Task: estimate the DFT (PBE) result for GdYN2 (P-6m2) (at 15 GPa).
Answer: net magnetic moment μ 1.75 μ_B/atom